Computed values

We ran LAK ΔSCF on r²SCAN geometries on a random atom in amorphous ternary oxide containing indium and gallium in a mole ratio of 2 to 1 (defectless) (remark: not checked against measurements; a learned potential made the glass) and found that its core-level O 1s binding-energy shift (relative to its element's mean in the defect-free film, mean over the 3 sites where it's bonded to 2 In and 1 Ga) is -0.31 eV, its core-level O 1s binding-energy shift (relative to its element's mean in the defect-free film, mean over the 6 sites where it's bonded to 2 In and 2 Ga) is 0.61 eV and its core-level O 1s binding-energy shift (relative to its element's mean in the defect-free film, mean over the 3 sites where it's bonded to 4 In) is -0.37 eV.

When an O atom (bonded to C, and to Zr of the surface) of intact adsorbed Mo(CO)6 on hydroxylated monoclinic ZrO2(-111), with 4.5 bridging OH per nm² (coverage 0.75 per nm²) is calculated with r²SCAN ΔSCF on r²SCAN+rVV10 geometries (remark: not checked against measurements), the core-level O 1s binding-energy shift (relative to O bonded to C in gaseous hexacarbonylmolybdenum) is -0.68 eV, the initial-state part of the O 1s shift (relative to O bonded to C in gaseous hexacarbonylmolybdenum) is 0.36 eV and the final-state (screening) part of the O 1s shift (relative to O bonded to C in gaseous hexacarbonylmolybdenum) is -1.04 eV.

When an O atom (neighbours Ga at 1.77 Å (which has 4 O), Ga at 1.80 Å (4 O); 2.2 Å from the defect) at an O vacancy (charge +2; the missing O was bonded to 1 In and 2 Ga; nearest metals Ga at 2.0 Å, In at 2.4 Å, Ga at 2.5 Å, Ga at 3.4 Å and Ga at 3.7 Å) in amorphous In-Ga oxide (In:Ga = 1:5) is calculated with r²SCAN ΔSCF (remark: not checked against measurements; a learned potential made the glass; the structure isn't a minimum in HSE06; includes a lasting rearrangement of the glass; without the cell's charged background, about 0.2 eV higher per unit of positive charge), the core-level O 1s binding-energy shift (relative to its element's mean in the defect-free film) is -0.65 eV.

We ran LAK ΔSCF on r²SCAN geometries on an O atom (neighbours Ga at 1.81 Å (which has 4 O), Zn at 1.93 Å (5 O), In at 2.20 Å (4 O); 2.78 Å from the defect) at interstitial H (charge -1; as H on metal; nearest metals In at 1.8 Å, In at 2.8 Å, Ga at 3.0 Å, Zn at 3.2 Å and In at 3.3 Å) in low-density a-InGaZnO4 (ρ = 5.24 g/cm³) (remark: not checked against measurements; a learned potential made the glass; usually not the lowest form at this charge; includes a lasting rearrangement of the glass; without the cell's charged background, about 0.2 eV higher per unit of positive charge) and found that its core-level O 1s binding-energy shift (relative to its element's mean in the defect-free film) is -0.46 eV.

When a surface O atom (bonded to H and 3 La, and to Hf of the adsorbate; donating an H bond to N; 0.1 Å below the adsorbate-free surface's top heavy atom) beside the adsorbed product of the step O-H* + Hf(NMe2)4 → O-Hf(NMe2)3* + HNMe2 on hydroxylated hexagonal La2O3(0001), with 10.0 OH per nm² (coverage 0.83 per nm²) is calculated with r²SCAN ΔSCF on r²SCAN+rVV10 geometries (remark: its lab check passed, but had no case like this; one of several forms of this termination; the surface is metastable, as it has a lower form; the substrate's O line converged slowly; the product may have lower forms; a little less sure, as it converged slowly), the core-level O 1s binding-energy shift (relative to the substrate's own line) is 2.14 eV and the final-state (screening) part of the O 1s shift (relative to the substrate's own line) is 1.12 eV.

We ran LAK ΔSCF on r²SCAN geometries on an O atom (neighbours In at 2.15 Å (which has 6 O), In at 2.22 Å (6 O), In at 2.26 Å (6 O), In at 2.34 Å (5 O); 3.87 Å from the defect) at an O vacancy (charge +2; the missing O was bonded to 3 In and 1 Zn; nearest metals In at 2.5 Å, In at 2.5 Å, In at 2.6 Å, Zn at 2.7 Å and In at 3.3 Å) in amorphous indium gallium zinc oxide with an atomic ratio of In:Ga:Zn = 10:1:1 (remark: not checked against measurements; a learned potential made the glass; without the cell's charged background, about 0.2 eV higher per unit of positive charge) and found that its core-level O 1s binding-energy shift (relative to its element's mean in the defect-free film) is 0.02 eV.

When an O atom (bonded to 2 Si at 1.62 to 1.82 Å and 1 La at 2.48 Å; 0.4 Å into the amorphous SiO2 from the SiO2/HfO2 interface nearest the channel's lower face) in a stack of HfO2/SiO2/Si(001) stack with La doping in the dielectric is calculated with HSE06 ΔSCF (remark: atoms' shifts narrowly missed their lab check; one small model of the interface), the core-level O 1s binding-energy shift (relative to the mean line inside the amorphous SiO2 on the channel's upper face) is -0.69 eV.

When the V_Si-H_i complex in hafnon (HfSiO4) (charge -3, atom: O with 1 H at 0.98 Å and 2 Hf at 2.04 to 2.16 Å, 1.0 Å from the defect) is calculated with HSE06 ΔSCF on r²SCAN geometries (remark: such values missed their lab check), the core-level O 1s binding-energy shift (relative to the perfect crystal) is -1.22 eV.

When an O atom (bonded to H and O; donating an H bond to O) of intact adsorbed H2O2 on hydroxylated (-111) surface of monoclinic HfO2 with 2.3 terminal and 2.3 bridging OH groups per nm² (adsorption density 0.76 nm⁻²) is calculated with PBEsol ΔSCF on r²SCAN+rVV10 geometries (remark: not checked against measurements; less sure, as electrons probably drifted into a level that the hole pulls down), the core-level O 1s binding-energy shift (relative to O bonded to H and O in gaseous H2O2) is -2.58 eV.

When an O atom (in OH; bonded to H, and to Si of the surface; one of 2 alike) of reacted H2O2 (split into 2 × OH (on Si)) on (100)-oriented Si0.5Ge0.5 in the 2×1 dimer reconstruction with one chemisorbed H at every dimer atom (adsorption density 0.82 nm⁻²) is calculated with PBEsol ΔSCF on r²SCAN+rVV10 geometries (remark: not checked against measurements; one random arrangement of the alloy; other products may be lower), the core-level O 1s binding-energy shift (relative to O bonded to H and O in gaseous H2O2) is -4.35 eV.

When an O atom (in C6H20Hf2N3O3; bonded to H and Hf; accepting an H bond from O) of the adsorbed product of the step Hf-O-H* + Hf(NMe2)4 → Hf-O-Hf(NMe2)3* + HNMe2 (earlier: HfCl4 binds at O-H and loses Cl as HCl, then H2O replaces the grafted group's Cl with OH, releasing HCl (three times)) on OH-terminated α-cristobalite SiO2(101) bearing 4.9 single Si–OH groups per square nanometer (adsorption density 0.61 nm⁻²) is calculated with HSE06 ΔSCF on r²SCAN+rVV10 geometries (remark: not checked against measurements; the product may have lower forms), the core-level O 1s binding-energy shift (relative to O bonded to 2 H in gaseous H2O) is -1.98 eV.

When the F_O-Mg_Al complex in sapphire (Al2O3) (charge 0, atom: O with 3 Al at 1.81 to 1.94 Å and 1 Mg at 1.93 Å, 1.9 Å from the defect) is calculated with PBEsol ΔSCF on r²SCAN geometries (remark: such values missed their lab check), the core-level O 1s binding-energy shift (relative to the perfect crystal) is -0.47 eV.